{"formula": "Rb2TcBr2I4", "sg": "C2/m", "case": "(001) surface, 6.3 Å film", "xc": "TASK", "remark": "doubtful: a label or description may not fit the structure that was computed", "electron work function [eV]": 5.21}
{"formula": "NiSi", "sg": "Pmmn, #59", "xc": "HISS", "N(E) within ~0.4 eV of EF [states/eV per atom]": 0.192}
{"formula": "CuGa2PtY", "sg": "P4/nmm, #129", "xc": "DFT-r2SCAN", "lattice constant a [Å]": 4.136, "c [Å]": 10.38}
{"formula": "NiPt2Zn", "sg": "P4/mmm, #123", "case": "neutral Zn vacancy defect (VZn), 32-atom supercell", "xc": "DFT-r2SCAN", "mean outward NN displacement Δr around the defect [Å]": -0.036, "maximum host-atom displacement [Å]": 0.040}
{"formula": "C4HfNb5", "sg": "P-1, #2", "case": "neutral Nb self-interstitial (Nb_i), 30-atom cell, chemical potentials of the pure elements", "xc": "PET-OMat-S (machine-learned potential)", "formation energy E_f [eV]": 5.79}
{"formula": "CuTe4Y5", "sg": "I4/m, #87", "case": "(110) facet, 20.1-Å-thick slab", "xc": "DFT (LDA)", "remark": "doubtful: it includes the strain energy of another functional's geometry", "surface energy σ [J/m²]": 0.74}
{"formula": "C4PSi27", "sg": "P1, #1", "case": "intermediate defect pair", "xc": "DFT-r2SCAN", "N(E) within ~0.4 eV of EF [states/eV per atom]": 0.120, "pair association energy (negative favors association) [eV]": 0.379}
{"formula": "CoHf3Nb2Sb2Ti", "sg": "Amm2, #38", "xc": "MACE-MPA-0 (machine-learned potential)", "ΔHf [eV per atom]": -0.36}
{"formula": "FO3ScSr2", "sg": "P4/nmm, #129", "case": "neutral Sr vacancy defect (VSr) (5-fold site), 28-atom supercell", "xc": "r²SCAN+D3(BJ)-ATM", "net spin magnetization integrated over the cell [Bohr magnetons]": 1.995, "largest on-site spin moment [Bohr magnetons]": 0.289}
{"formula": "BrI3Ta", "sg": "C2/m, #12", "xc": "r²SCAN+rVV10", "volume per atom [Å^3/atom]": 34.2}
{"formula": "AuCaGa6", "sg": "P4/mmm, #123", "case": "Cu atom occupying an Au lattice site (CuAu), 1 out of 4", "xc": "DFT-PBEsol", "ΔE_sub [eV]": 0.35}
{"formula": "In2Ni2Sr", "case": "film with its surfaces parallel to the (001) planes, film thickness ~10 Å, plane indexed on the ordered lattice, Tl replacing the outermost In atoms", "xc": "mBEEF", "electron work function [eV]": 4.14}